DFT results

- Co2PtNi8 intermetallic (space group C2/m), (001) facet, t_film = 5.4 Å: PBEsol+SOC magnetic moment per atom 0.88 μB/atom
- NbSnS3Se (space group P3m1), antimony incorporated on the tin sublattice (next to 6 S), 1 in every 6 substituted: r²SCAN+D3(BJ) lattice constant a 3.563 Å, lattice constant c 23.98 Å, ⟨d_NN⟩ (dopant site, 6-fold coordination) 2.588 Å, relative change in mean atomic volume 0.432 %